DFT results

Q: What does r2SCAN give for Ta6VPd (space group I4/mmm, tetragonal)?
A: The maximum ρλ over the transport axes is 19.6 ×10⁻¹⁶ Ω m².

Q: What does r2SCAN give for cobalt(II) telluride (space group P63/mmc, hexagonal)?
A: The maximum ρλ over the transport axes is 44.6 ×10⁻¹⁶ Ω m².

Task: estimate the r2SCAN result for InGa8 (space group I4/mmm, tetragonal).
Answer: maximum ρλ over the transport axes 7.47 ×10⁻¹⁶ Ω m²

Task: estimate the r2SCAN result for HoPtIn (space group P-62m).
Answer: maximum ρλ over the transport axes 23.2 ×10⁻¹⁶ Ω m²

Task: estimate the r2SCAN result for Ni2NbGa (space group P63/mmc, hexagonal).
Answer: maximum ρλ over the transport axes 28.4 ×10⁻¹⁶ Ω m² and spin polarization of the current 16 %

Task: estimate the r2SCAN result for Ag4Zn3Ga4 (space group Pmmm, orthorhombic).
Answer: maximum ρλ over the transport axes 16.2 ×10⁻¹⁶ Ω m²

Q: What does r²SCAN+rVV10 give for AgBi2GeTe4 (space group P2/m, monoclinic)?
A: The maximum ρλ over the transport axes is 15.3 ×10⁻¹⁶ Ω m².

Q: What does r2SCAN give for HfZr3Al8 (space group P3m1)?
A: The maximum ρλ over the transport axes is 42.3 ×10⁻¹⁶ Ω m².